Calculated properties

1. low quartz (SiO2), (As_Si–P_Si) defect complex, -1 charge state, S = 1/2, symmetry close to C1: DD-PBE0 on HSE06 geometries (remark: this charge is never the stable one) summed spin population Σρ(As) 0.70 electrons, summed spin population Σρ(O) 0.28 electrons, summed spin population Σρ(P) 0.00 electrons, summed spin population Σρ(Si) 0.02 electrons
2. zinc-blende GaAs (space group F-43m), interstitial H, charge 0, spin 1/2, about C3v symmetry: PBEsol on HSE06 geometries (remark: this charge is never the stable one) summed spin population Σρ(As) 0.52 electrons, summed spin population Σρ(Ga) 0.36 electrons, summed spin population Σρ(H) 0.11 electrons
3. Si, As_i, q = 0, S = 1/2, approximate Cs symmetry: HSE06 hybrid DFT summed spin population Σρ(As) 0.43 electrons, summed spin population Σρ(Si) 0.57 electrons